crystal	case	method	remark	elastic strain energy relative to the stress-free state [meV per formula unit]	average in-plane stress σ_avg (> 0 for tension) [GPa]
TiO2 (structure type: anatase)	(112) film at -0.5% biaxial strain, space group C2/c	r2SCAN+rVV10	not checked against measurements	1.3	-1.2